| Crystal | Space group | System | Functional | Remark | Result |
|---|---|---|---|---|---|
| Sc3W2Se | #71 | - | PBEsol | without LO-TO splitting | highest Γ-point phonon frequency 390 1/cm |
| Ti2MoSi | #40 | - | PBEsol | doubtful | electron-phonon mass enhancement parameter λ 0.865; electron mean free path λ (300 K) 1.289 nm |
| Fr2KInH2F4 | #139 | lattice fixed to that of Fr2KBiH2F4 | HSE06 | - | calculated lowest direct band-gap energy E_dir 6.021 eV |
| Ga4BSb5 | #44 | - | PBEsol | - | lowest q = 0 optical phonon frequency ν_opt (minus sign if imaginary) 46.08 1/cm |
| TiHf2Nb3C3 | #146 | - | PBEsol | - | lowest q = 0 optical phonon frequency ν_opt (minus sign if imaginary) 138.1 1/cm |
| Y2ScInN4 | #47 | - | mBJ | - | harmonic mean of the directional hole effective masses 0.469 mₑ |
| NaAsCO | #148 | - | SevenNet-0 (machine-learned potential) | - | elastic constant C44 7.97 GPa; Voigt-Reuss-Hill Poisson ratio ν_VRH 0.334; isotropic aggregate VP 3.311 km s⁻¹; speed of sound (shear waves, polycrystal) 1.655 km s⁻¹; Debye temperature from elastic wave velocities 207.1 K |
| Ta4CoSi | I422 | - | HSE06 | - | volume 15.6 A^3/atom |
| Ba3OS2 | #164 | under uniaxial strain of +0.8% in the [1-100] direction | LDA | - | volume 26.8 A^3/atom |
| Sc2GaN3 | #71 | biaxial ε∥ = +1.2%, (001) plane | PBEsol | - | strain energy Es 4.159 meV/atom; half-trace of the in-plane stress tensor (compression negative) 5.472 GPa |
| Ge3C | P-3m1 | - | r²SCAN | - | E_form 0.57 eV per atom |
| CaNi4AsP2 | #123 | - | PBEsol | - | elastic constant C33 234.8 GPa; elastic constant C44 75.68 GPa; Voigt-Reuss-Hill Poisson ratio ν_VRH 0.306; isotropic aggregate VP 6.047 km s⁻¹; speed of sound (shear waves, polycrystal) 3.197 km s⁻¹; Debye temperature from elastic wave velocities 446.3 K |
| BaHgPH | #129 | - | HSE06 | - | calculated lowest direct band-gap energy E_dir 0.280 eV; elastic constant C11 94.46 GPa; elastic constant C12 29.22 GPa; elastic constant C13 27.78 GPa; elastic constant C33 45.78 GPa; elastic constant C44 -67.29 GPa |
| Mn2FeHf3Sb6 | #162 | - | LDA | doubtful: it includes the strain energy of another functional's geometry | E_form -0.10 eV per atom |
| Ca3GeO | #74 | - | PBEsol | without LO-TO splitting | highest Γ-point phonon frequency 381 1/cm |
| Ca2RuNiGe2 | P-4m2 | - | r²SCAN | - | E_form -0.57 eV per atom |